| Formula | Space group | System | Theory | Result |
|---|---|---|---|---|
| carbon diselenide (CSe2) | Pbcn, no. 60 | - | HSE06+D3 | mean atomic volume 34.0 Å³ per atom |
| GePoTe | P21/m, no. 11 | - | rev-vdW-DF2 | power reflection coefficient at 589 nm 60.26 %; RI at 589 nm 2.401; optical extinction coefficient at a wavelength of 589 nm 3.549; RI at 193 nm 1.176; optical extinction coefficient at a wavelength of 193 nm 1.715 |
| Ag2ZnO4 | I41/a, no. 88 | - | GGA-PBEsol | formation energy per atom -0.40 eV per atom |
| Ag8In3Sn | R3m, no. 160 | +3% uniaxial strain along [0001] | PET-OMat-S (machine-learned potential) | mean atomic volume 21.1 Å³ per atom |